{"formula": "MgCrO4", "sg": "I-4", "xc": "r2SCAN+U", "density [g/cm³]": 1.70}
{"formula": "Mn2VGa", "sg": "Fm-3m", "xc": "DFT (r2SCAN)", "density [g/cm³]": 6.91, "cohesive energy [eV/atom]": 3.80, "states at Fermi level [per eV per atom]": 0.49}
{"formula": "Cd2P3I", "sg": "C2/c", "xc": "r2SCAN+D4", "density [g/cm³]": 5.16, "energy above competing phases [meV/atom]": -7}
{"formula": "Ni5Sb", "sg": "C2/m", "xc": "DFT (r2SCAN)", "density [g/cm³]": 9.68, "energy above competing phases [meV/atom]": 62, "cohesive energy [eV/atom]": 4.32, "states at Fermi level [per eV per atom]": 1.03}
{"formula": "C6H3N2Br5", "sg": "P1", "xc": "PBE+D3", "density [g/cm³]": 2.79}
{"formula": "BaCaFe4O8", "sg": "P-31m", "xc": "DFT (PBE)", "density [g/cm³]": 4.47, "energy above competing phases [meV/atom]": -58, "cohesive energy [eV/atom]": 5.34}
{"formula": "TaI3Br2", "sg": "P-1", "xc": "r2SCAN+rVV10", "density [g/cm³]": 5.53, "energy above competing phases [meV/atom]": 8}
{"formula": "SrLaFeO4", "sg": "I4mm", "xc": "DFT (r2SCAN)", "density [g/cm³]": 6.08, "cohesive energy [eV/atom]": 5.97}
{"formula": "In2Pd6B", "sg": "I4/mmm", "xc": "DFT (r2SCAN)", "density [g/cm³]": 10.58, "energy above competing phases [meV/atom]": 70, "cohesive energy [eV/atom]": 4.41, "states at Fermi level [per eV per atom]": 0.36}
{"formula": "Mn7CuO12", "sg": "Imm2", "xc": "DFT (r2SCAN)", "density [g/cm³]": 5.51, "energy above competing phases [meV/atom]": 66, "cohesive energy [eV/atom]": 4.91, "states at Fermi level [per eV per atom]": 0.20}
{"formula": "RbSn", "sg": "P42/n", "xc": "DFT (r2SCAN)", "density [g/cm³]": 3.82, "cohesive energy [eV/atom]": 2.36}
{"formula": "Hf2W3Al", "sg": "R-3m", "xc": "DFT (r2SCAN)", "density [g/cm³]": 14.54, "cohesive energy [eV/atom]": 6.86, "states at Fermi level [per eV per atom]": 0.955}
{"formula": "NiCo7", "sg": "Im-3m", "xc": "DFT (PBE)", "density [g/cm³]": 8.81, "energy above competing phases [meV/atom]": 105, "cohesive energy [eV/atom]": 4.90, "states at Fermi level [per eV per atom]": 1.15}
{"formula": "Sn2PtOsTa2", "sg": "P-4m2", "case": "NSP calculation", "xc": "DFT (r2SCAN)", "density [g/cm³]": 13.59, "cohesive energy [eV/atom]": 6.47}
{"formula": "SnTl3Cl5", "sg": "C2/m", "xc": "r2SCAN+rVV10", "density [g/cm³]": 5.86, "energy above competing phases [meV/atom]": 41, "cohesive energy [eV/atom]": 3.08}
{"formula": "MgF2", "sg": "R-3m", "case": "no spin", "xc": "DFT (PBE)", "density [g/cm³]": 2.61, "cohesive energy [eV/atom]": 4.69, "experiment": "MgF2 (P42/mnm): cohesive energy 4.91 eV per atom (heats of formation); MgF2 (sellaite, P42/mnm): density 3.18 g/cm³"}
{"formula": "Mn3Ca2O8", "sg": "C2/m", "xc": "DFT (PBE)", "density [g/cm³]": 4.06, "energy above competing phases [meV/atom]": -64, "cohesive energy [eV/atom]": 5.33}
{"formula": "Li2RbAs", "sg": "Pmmn", "xc": "DFT (r2SCAN)", "density [g/cm³]": 2.89, "energy above competing phases [meV/atom]": -24, "cohesive energy [eV/atom]": 2.40}
{"formula": "Al3B5C", "sg": "P-62m", "xc": "DFT (PBE)", "density [g/cm³]": 3.11, "energy above competing phases [meV/atom]": 198, "cohesive energy [eV/atom]": 5.37, "states at Fermi level [per eV per atom]": 0.18}
{"formula": "NaReO4 (sodium rhenate(VII))", "sg": "F-43m", "xc": "DFT (r2SCAN)", "density [g/cm³]": 2.32, "cohesive energy [eV/atom]": 5.25, "experiment": "NaReO4 (I41/a): density 5.39 g/cm³"}
{"formula": "Sr2Ga2B4O11", "sg": "P-1", "xc": "DFT (r2SCAN)", "density [g/cm³]": 4.34, "energy above competing phases [meV/atom]": 46, "cohesive energy [eV/atom]": 6.09}
{"formula": "ScBa2SbO6", "sg": "Fm-3m", "xc": "DFT (r2SCAN)", "density [g/cm³]": 6.42, "energy above competing phases [meV/atom]": -139, "cohesive energy [eV/atom]": 5.72, "experiment": "ScBa2SbO6 (tetragonal): density 6.54 g/cm³"}
{"formula": "Mg5Te3O12", "sg": "R3", "xc": "r2SCAN+rVV10", "density [g/cm³]": 4.61, "energy above competing phases [meV/atom]": 33, "cohesive energy [eV/atom]": 4.68}
{"formula": "CoO (cobaltous oxide)", "sg": "R3m", "xc": "r2SCAN+U", "density [g/cm³]": 5.61, "energy above competing phases [meV/atom]": 175, "states at Fermi level [per eV per atom]": 0.28, "experiment": "CoO (rock salt, Fm-3m): density 6.44 g/cm³ (303 K, X-ray density)"}